Relaxed structures from a DFT study of these cases:
- F on N's site with added H near the interface of Al2O3 on GaN(0001)
- F on N's site near the interface of Al2O3 on GaN(0001)

They can include metastable forms and reference structures, such as a clean host or a free molecule. Learned potentials proposed many of the starting structures, and made any amorphous part.

A periodic cell (Al52FGa75H5N74O79, net moment 1 μB), relaxed in HSE06:
286
Lattice="11.4785 0 0 -0.4415 11.47 0 -0.3313 -0.3754 23.6772" pbc="T T T"
N 7.863 5.497 0.027
N 0.797 10.088 0.025
N 8.745 2.453 0.099
N 2.532 4.001 0.066
N 10.958 4.786 0.117
N 4.757 6.267 0.144
N 6.967 8.554 0.144
N 6.547 0.168 0.224
N 0.337 1.682 0.166
N 1.688 7.062 0.245
N 3.913 9.364 0.173
N 10.047 7.834 0.278
N 9.16 10.888 0.273
Ga 5.168 1.479 0.656
Ga 2.162 2.179 0.665
Ga 10.48 3.002 0.748
Ga 7.363 3.736 0.66
Ga 4.33 4.468 0.714
Ga 2.551 10.621 0.729
Ga 8.305 0.73 0.843
Ga 1.23 5.241 0.784
Ga 9.576 6.008 0.784
Ga 6.56 6.75 0.759
Ga 3.492 7.573 0.795
Ga 0.342 8.36 0.815
Ga 5.674 9.827 0.82
Ga 10.97 11.337 0.787
Ga 8.688 9.085 0.875
N 5.195 1.438 2.647
N 2.119 2.172 2.629
N 10.509 2.965 2.7
N 7.412 3.727 2.661
N 4.342 4.488 2.67
N 1.239 5.257 2.741
N 9.61 6.021 2.735
N 6.534 6.787 2.721
N 3.451 7.562 2.732
N 0.35 8.338 2.75
N 2.547 10.61 2.695
N 10.958 11.375 2.73
N 8.295 0.691 2.771
N 8.727 9.091 2.799
N 5.654 9.852 2.756
Ga 3.446 0.921 3.322
Ga 0.362 1.696 3.344
Ga 5.66 3.206 3.313
Ga 2.595 3.935 3.261
Ga 10.923 4.743 3.336
Ga 4.768 6.268 3.342
Ga 1.684 7.071 3.338
Ga 6.516 0.182 3.36
Ga 8.737 2.481 3.365
Ga 7.84 5.498 3.35
Ga 10.059 7.806 3.381
Ga 6.961 8.566 3.399
Ga 3.878 9.352 3.366
Ga 0.8 10.117 3.392
Ga 9.185 10.883 3.392
N 2.608 3.92 5.203
N 6.531 0.172 5.312
N 3.442 0.913 5.286
N 0.357 1.701 5.311
N 8.764 2.472 5.327
N 5.67 3.208 5.277
N 10.944 4.753 5.316
N 7.851 5.516 5.306
N 4.752 6.279 5.305
N 1.665 7.052 5.304
N 10.062 7.807 5.336
N 6.969 8.581 5.343
N 3.868 9.335 5.324
N 0.785 10.106 5.339
N 9.192 10.88 5.341
Ga 1.281 5.219 5.611
Ga 5.2 1.436 5.938
Ga 2.126 2.178 5.939
Ga 7.424 3.734 5.945
Ga 4.344 4.478 5.898
Ga 6.524 6.793 5.946
Ga -0.086 -0.077 5.988
Ga 8.299 0.682 5.959
Ga 10.527 2.974 5.987
Ga 9.607 6.031 5.964
Ga 3.424 7.551 5.957
Ga 0.338 8.325 5.978
Ga 8.743 9.095 5.974
Ga 5.636 9.862 5.955
Ga 2.55 10.614 5.965
F 1.716 4.959 7.468
N -0.087 -0.053 7.949
N 8.299 0.683 7.916
N 5.184 1.441 7.892
N 2.118 2.154 7.916
N 7.442 3.743 7.902
N 4.387 4.485 7.856
N 9.531 6.058 7.916
N 6.496 6.828 7.894
N 3.356 7.538 7.921
N 0.307 8.371 7.935
N 8.746 9.108 7.927
N 5.617 9.876 7.906
N 2.529 10.606 7.92
N 10.555 3.027 7.965
Ga 8.755 2.456 8.549
Ga 5.694 3.208 8.507
Ga 4.739 6.294 8.501
Ga 6.964 8.622 8.52
Ga 3.858 9.348 8.546
Ga 6.518 0.194 8.555
Ga 3.445 0.884 8.582
Ga 0.353 1.701 8.647
Ga 2.782 3.791 8.582
Ga 7.783 5.547 8.565
Ga 10.037 7.811 8.599
Ga 0.769 10.133 8.617
Ga 9.189 10.892 8.583
Ga 10.713 4.799 8.729
Ga 1.616 7.218 8.708
H 0.518 5.886 8.756
N 5.621 3.26 10.436
N 4.764 6.33 10.425
N 6.478 0.253 10.505
N 3.392 0.935 10.541
N 8.731 2.456 10.486
N 2.575 3.998 10.481
N 7.79 5.543 10.532
N 6.979 8.675 10.454
N 3.846 9.382 10.488
N 9.212 10.891 10.533
N 0.335 1.646 10.644
N 10.06 7.756 10.559
N 0.792 10.031 10.585
N 10.81 4.733 10.671
N 1.698 7.069 10.654
Ga 1.183 5.237 11.015
Ga 7.385 3.724 11.063
Ga 4.377 4.571 11.089
Ga 6.497 6.885 11.082
Ga 3.497 7.606 11.128
Ga 8.761 9.118 11.104
Ga 5.624 9.932 11.072
Ga 8.269 0.672 11.175
Ga 5.142 1.525 11.176
Ga 2.108 2.214 11.216
Ga 10.45 2.907 11.203
Ga 2.53 10.62 11.218
Ga 9.493 6.041 11.33
Ga 0.312 8.266 11.31
Ga -0.52 11.276 11.31
H 8.302 0.632 12.715
O 6.579 7.408 12.845
O 4.784 1.951 12.947
O 7.31 3.377 12.885
O 4.758 4.783 12.931
O 1.107 5.03 12.85
O 3.893 7.52 12.918
O 9.071 8.969 12.935
O 5.323 10.005 12.887
O 1.842 2.472 13.048
O 10.389 2.982 13.13
O -0.25 10.7 13.105
O 2.55 10.84 13.103
O 9.002 6.148 13.173
O 0.207 7.853 13.203
Al 8.131 7.691 13.685
Al 5.599 3.309 13.757
Al 0.508 3.592 13.806
Al 5.297 8.396 13.825
Al 8.706 2.91 13.916
Al 4.034 6.079 13.937
Al 0.837 6.376 13.957
Al 4.157 10.899 13.953
Al 10.562 9.206 14.095
Al 1.125 11.137 14.317
Al 2.846 2.402 14.531
O 8.646 1.332 14.762
O -0.295 5.236 14.836
O 2.431 6.201 14.771
Al 9.325 5.752 14.945
O 6.965 8.631 14.87
O 5.527 0.48 15.015
O 4.125 3.59 15.012
O 4.252 9.43 14.989
O 5.087 6.869 15.078
O 9.632 7.639 15.125
O 3.043 0.748 15.225
O 0.418 0.788 15.177
O 6.659 2.981 15.231
O 8.964 4.033 15.2
O 0.705 9.632 15.249
O 9.441 10.257 15.23
Al 10.145 0.513 15.37
O 1.362 3.145 15.364
Al 7.018 1.173 15.597
O 7.521 5.951 15.692
Al 7.965 9.647 15.955
Al 6.5 7.333 16.143
Al 7.455 4.227 16.307
Al 4.497 0.844 16.506
Al 2.423 6.494 16.518
Al 0.628 1.978 16.639
Al -0.161 5.072 16.639
O 7.249 11.097 16.559
Al 4.344 3.957 16.742
Al 4.067 9.162 16.675
O 10.33 1.456 16.837
O 0.746 6.504 16.896
O 2.584 8.219 16.851
Al 0.971 9.093 16.898
O 9.73 5.833 16.966
Al 9.61 7.617 17.041
O 7.964 8.287 17.099
O 6.145 1.44 17.208
O 3.811 2.365 17.295
O 5.918 4.514 17.385
O 3.231 5.216 17.421
O 5.324 8.06 17.362
O 10.764 8.903 17.448
O -0.005 3.562 17.509
O 3.976 10.758 17.466
O 8.508 3.825 17.782
Al 9.562 2.464 18.026
Al 7.145 0.37 18.078
O 1.5 1.398 18.126
O 1.55 9.856 18.475
O 8.497 1.188 18.749
Al 9.062 5.36 18.703
Al 3.302 2.325 18.985
O 9.695 7.219 19.007
Al 5.069 7.685 19.076
Al 10.274 9.314 19.128
Al 1.531 -0.019 19.206
Al 5.891 4.642 19.214
O 5.908 10.798 19.25
O -0.632 11.027 19.314
Al 0.31 3.47 19.383
O 2.134 3.68 19.355
O 10.71 4.963 19.447
Al 2.927 5.323 19.375
O 4.646 6.018 19.428
O 3.742 8.819 19.423
O 8.683 10.127 19.361
Al 4.091 10.657 19.359
O 10.559 2.203 19.501
O 1.673 6.647 19.456
O 3.391 0.604 19.598
Al 1.94 8.451 19.649
Al 9.859 0.506 19.677
O 4.804 3.277 19.674
O 7.537 5.21 19.706
Al -0.196 6.668 19.813
O 6.499 8.103 19.938
Al 7.114 9.693 19.866
O 0.114 8.502 20.08
O 1.582 -0.282 21.13
O 6.739 2.099 21.326
O 0.536 3.628 21.305
O 3.046 5.138 21.295
O 3.98 10.624 21.313
O 9.319 0.632 21.406
O 3.402 2.284 21.537
O 5.809 4.774 21.515
O 2.04 8.654 21.465
Al 5.244 2.94 21.551
O 8.966 3.86 21.578
Al 7.605 5.132 21.648
O 10.782 6.319 21.551
O 7.243 9.76 21.634
Al 3.166 0.454 21.664
O 8.021 6.922 21.721
O 4.832 7.647 21.73
O 10.027 9.264 21.729
Al 0.479 9.594 21.759
Al 8.347 2.136 21.891
Al 2.236 3.644 21.851
Al 10.608 4.522 21.91
Al 6.634 8.071 21.886
Al 4.483 5.9 21.96
Al 3.666 9.008 21.997
Al 9.628 7.529 22.131
Al 8.766 10.479 22.133
H -0.026 1.28 22.825
H 6.256 -0.243 22.882
H 1.35 6.711 22.904
N 3.102 0.503 23.632
N 5.271 2.858 23.628
